First-principles data

crystal, space group, theory, result, experiment
SiS₂, No. 14, r2SCAN+rVV10, mass density 2.23 g cm⁻³; energy relative to the most stable decomposition products -460 meV/atom; E_coh 4.41 eV per atom, "SiS2 (Ibam): cohesive energy 4.21 eV per atom (heats of formation); SiS2 (orthorhombic, Ibam): density 2.02 g/cm³"
Zr₆MnBi₂, No. 189, r²SCAN, "highest magnetic moment on any atom 3.02 μB; Js 0.00 T; magnitude of the spin polarisation of the Fermi-level density of states 0.00 %; lowest energy among non-FM spin configurations, referenced to FM -15 meV per magnetic atom", -
BaY2ZnO5, Pnma, r²SCAN, E_f -3.2 eV per atom, -
spinel ZnSc₂O₄, -, r²SCAN, separation between the STH level and the top of the valence band 0.97 eV; self-trapping energy EST of a hole 0.13 eV, -